* AgIr2Mg3, film with its surfaces parallel to the (110) planes, about 11 Å thick (on the ordered crystal's own axes), with Pd for the outermost Ag: GGA-PBEsol work function Φ 4.39 eV
* Hf2Co2Zn, (010) film, about 10 Å thick (on the ordered crystal's own axes), with Cu for the outermost Co: HSE06 hybrid DFT work function Φ 4.10 eV